When AuLiBr2 (R-3m, No. 166) is calculated with hybrid DFT (HSE06), the computed minimum direct band gap is 4.183 eV and the directionally averaged hole effective mass (harmonic mean) is 1.210 m0. We ran DFT (PBEsol) on SrTa2O6 (strontium metatantalate) (P4/mmm, No. 123) (biaxial ε∥ = +2%, (001) plane) and found that its computed minimum direct band gap is 2.667 eV. In the lab, unstrained SrTa2O6 (orthorhombic, Pnma) shows a band gap of 4.4 eV. We ran PBE0@PBE on Pb2OF2 (P42/nmc, No. 137) (at the lattice parameters of Sn2OF2) and found that its computed minimum direct band gap is 4.570 eV. We ran TASK on InGa3PSb3 (Amm2) (-3% biaxial strain in the (100) plane) and found that its computed minimum direct band gap is 0.556 eV.